First-principles data

ScPO<sub>4</sub> (P2<sub>1</sub>/c)
functional: r2SCAN meta-GGA
m<sub>h</sub>* (harmonic average over directions): 1.182 m₀

IrPt<sub>3</sub> (Pm-3m), using the IrRh<sub>3</sub> cell parameters
functional: r²SCAN+rVV10
remark: doubtful
mean carrier speed at the Fermi energy: 4.191 10⁵ m/s

Au2SiSb (R-3m)
functional: DFT (PBEsol)
heat of formation: 0.00 eV atom⁻¹

GdPt<sub>5</sub>Al<sub>2</sub> (I4/mmm)
functional: r2SCAN meta-GGA
heat of formation: -1.11 eV atom⁻¹

Hf2ZrTiN4 (P3m1)
functional: PET-OMAD-S (machine-learned potential)
remark: without LO-TO splitting
highest Γ-point phonon frequency: 657 cm-1

Na2SnTeO6 (R3), +1% uniaxial strain along [0001]
functional: r2SCAN meta-GGA
unit-cell edge length a: 5.337 Å
c-axis length: 15.96 Å
theoretical density: 4.915 g/cm^3
avg. NN distance r<sub>NN</sub>: 2.028 Å
min. Te–1NN distance: 1.930 Å
d<sub>max</sub> from Te to its first coordination shell: 1.956 Å

ordered Ba<sub>0.5</sub>Sr<sub>0.5</sub>Bi<sub>5</sub> (C2/m), shear strain of +4.5% between the [010] and [100] directions
functional: r2SCAN meta-GGA
remark: doubtful: it relaxed to a cell whose proportions differ from the given one's by over 8%
frequency of the lowest Γ-point optical mode (negative values denote imaginary frequencies): 21.11 cm-1

Nb3Au (Pm-3n), -1.5% biaxial strain in the (111) plane
functional: PET-OMat-S (machine-learned potential)
remark: without LO-TO splitting
highest Γ-point phonon frequency: 241 cm-1